Calculated properties

epsilon-Ti2N in P4_2/mnm, no. 136 by RPBE (remark: not checked against measurements) => a-axis Drude plasma energy squared 9.20 eV², ħ²ω_p² (Drude, E ∥ c) 23.8 eV²
the gas-phase dissociative ionization e⁻ + TiHCl → TiH + Cl⁺ + 2 e⁻ by ωB97M-V//ωB97X-D3(BJ) (remark: not checked against measurements) => thermochemical onset at 0 K 17.89 eV
pair of neutral Mo and Re atoms in vacuum, most stable electronic state found, E = 0 for the dissociated atoms by scalar-relativistic PBE0 (remark: not checked against measurements) => interaction energy at a separation of 0.35 Å 10522.5 eV, interaction energy at a separation of 0.4 Å 7211.5 eV, interaction energy at a separation of 0.45 Å 5036.2 eV, interaction energy at a separation of 0.5 Å 3546.3 eV, interaction energy at a separation of 0.6 Å 1885.3 eV, interaction energy at a separation of 0.7 Å 1077.6 eV
amorphous InGaZnO4 (cooled at 270 K/ps), O atom (bonded to 2 Ga and 1 Zn; 2.90 Å from the defect) at an O vacancy (charge 0; the missing O was bonded to 2 In and 1 Ga; nearest metals In at 1.0 Å, In at 2.2 Å, Ga at 2.9 Å, Ga at 3.4 Å and Zn at 3.7 Å) by r²SCAN (remark: such values missed their lab check; a learned potential made the glass; the structure isn't a minimum in HSE06) => nuclear quadrupole coupling constant C_Q of ¹⁷O 3.92 MHz, electric-field-gradient (EFG) asymmetry η 0.69
Al(CH3CH(CH2)CH3)I* → AlI* + CH3CH(CH2)CH3* on the Al-terminated Al3Ta(110) surface by harmonic transition-state theory on RPBE//rev-vdW-DF2 => log10 of the forward rate constant in s⁻¹ at 200 °C 4.4, log10 of the forward rate constant in s⁻¹ at 300 °C 5.8, log10 of the forward rate constant in s⁻¹ at 400 °C 6.8
+2 charged peroxide defect (self-trapped holes) in amorphous Ga2O3, on atoms at most a few Å from an O site at the VB maximum, starting Ga–O bond distances 1.80/1.87/2.13 Å by HISS (remark: a learned potential made the glass; not checked against measurements, and a related check on crystals missed; a single hole may be bound too weakly; one site in one model) => effective Hubbard correlation energy U of the defect -1.65 eV
pre-reactive complex in the gas-phase reaction of MoOCl4 with Si(O)(OSiH3)2 to give MoO(OSiCl(OSiH3)2)Cl3, singlet; second reactant: a molecular model of a silanone, which is an Si=O; surface modeled: silica by ωB97X-D3(BJ) => distance between the Mo and Cl atoms whose bond is broken in the reaction 2.50 Å, Mayer bond order (MBO) of the Mo–Cl bond cleaved during the reaction 0.69, Mo–O separation for the bond created by the reaction 4.33 Å, Mayer bond order for the molybdenum–oxygen bond established in the course of the reaction 0.00, Si–Cl separation for the bond created by the reaction 2.24 Å, Mayer bond order for the silicon–chlorine bond established in the course of the reaction 0.62
Si(111) capped by a monolayer of H, one on each topmost Si, etch step (*Si)SiF3 + HCl(g) → *SiH + SiClF3(g) (HCl breaking the last Si-Si back bond; once the site has reacted with 2 HF), 1.15 nm² slab cell by rev-vdW-DF2//r2SCAN+rVV10 (remark: r2SCAN+rVV10 missed its lab check on barriers; a higher saddle may lie on the way; other bonds change too) => activation energy from the adsorbed state 1.62 eV, saddle-point energy relative to the separated reactants 1.44 eV, barrier for the reverse step, starting from the adsorbed products 2.06 eV
amorphous In-Ga-Zn oxide (In:Ga:Zn = 3:2:1), Zn atom (bonded to 5 O; to 4 O without the defect; 2.59 Å from the defect) at interstitial H (charge -1; as a hydroxyl; nearest metals Zn at 2.6 Å, Ga at 2.6 Å, In at 2.8 Å, Ga at 2.9 Å and Zn at 3.3 Å) by HSE06 on r2SCAN geometries (remark: such values missed their lab check; a learned potential made the glass; metals trap two of the electrons, and in HSE06 such forms are almost never as stable as charge +1; includes a lasting rearrangement of the glass) => ⁶⁷Zn quadrupole coupling constant (C_Q) 19.8 MHz
the reaction ScCp2Cl* + AlI2* → ScCp2* + AlClI2* on Al/Sc-terminated Al3Sc(111) by r2SCAN+rVV10//rev-vdW-DF2 (remark: the same calculation in rev-vdW-DF2 missed its lab check) => Ea relative to separately adsorbed reactants 0.34 eV
SiH2OH* → SiHOH* + H* on Mo(111) by RPBE//rev-vdW-DF2 (remark: not checked against measurements) => ΔE_rxn (species adsorbed separately) -0.18 eV
a-Al2O3 functionalized with OH at 7.2 groups/nm², surface O atom (bonded to 3 Al; accepting an H bond from O; 2.9 Å below the adsorbate-free surface's top heavy atom) beside reacted PCl3 (split into Cl2P (on O) and HCl (with H from the slab, with no bond to the surface)), adsorbed at an areal density of 0.90/nm² by r2SCAN ΔSCF on r2SCAN+rVV10 geometries (remark: its lab check passed, but had no case like this; one small patch, and a learned potential made the glass; the surface is metastable, as it has a lower form; other products may be lower) => O 1s binding energy (referenced to the vacuum level of the adsorbate-free surface, calibrated to one measured line) 535.94 eV, binding energy offset of the oxygen 1s photoemission peak from the substrate's own peak -0.09 eV, initial-state component of the O 1s binding energy shift with respect to the substrate line -0.14 eV, final-state contribution to the O 1s core-level shift relative to the substrate peak 0.05 eV